ScBiO$_{4}$ (space group P2/c) by HSE06 hybrid DFT → volume 12.5 Å³/atom